formula	case	functional	remark	E_ads of the molecule (negative = bound) [eV]
amorphous SiO2 with 4.1 OH per nm²	Mo(CO)6 adsorbed on a full inhibitor layer of bis(dimethylamino)dimethylsilane (bound by SiMe2(NMe2)2 + H* → SiC4H12N* + C2H7N; 2.1 per nm²), less one molecule per cell,, 1.45 nm² cell	HSE06-D3(BJ)//r2SCAN+rVV10	not checked against measurements; one patch of a glass that a learned potential made; the reference layer relaxed to a lower form; the slab has a lower form	-0.69
Ru (0001), bare	tetrakis(ethylmethylamido)hafnium adsorbed on a full inhibitor layer of bis(dimethylamino)dimethylsilane (bound by SiMe2(NMe2)2 → SiC6H17N2* + ½ H2; 1.9 per nm²), in-plane cell area 1.57 nm²	optB88-vdW//r2SCAN+rVV10	not checked against measurements	-1.06
W (110), bare	(cyclopentadienyl)tris(dimethylamido)hafnium adsorbed on a full inhibitor layer of diethyl sulfide (bound by Et2S → C2H5S* + C2H5*; 2.7 per nm²), less one molecule per cell,, in-plane cell area 1.48 nm²	optB88-vdW//r2SCAN+rVV10	not checked against measurements; the inhibitors move aside, over an unknown barrier	-1.19